DFT results

Na2Ra (space group Fd-3m) by r2SCAN => theoretical density 3.02 g/cm^3, energy above the lowest-energy combination of other phases 10 meV per atom, cohesive energy 1.21 eV atom⁻¹, DOS(EF) 0.76 per eV per atom